Calculated properties

reduced-density amorphous InGaZnO₄ (ρ = 5.24 g cm⁻³), O atom (bonded to 1 In, 1 Ga and 2 Zn; 3.57 Å from the defect) at interstitial H (charge -1; as H on metal; nearest metals Zn at 1.6 Å, Zn at 2.6 Å, Ga at 2.7 Å, Zn at 3.1 Å and In at 3.1 Å) / LAK on r²SCAN geometries (remark: such values missed their lab check; a learned potential made the glass; usually not the lowest form at this charge) / electric quadrupole coupling constant C_Q of the O-17 nucleus: -2.50 MHz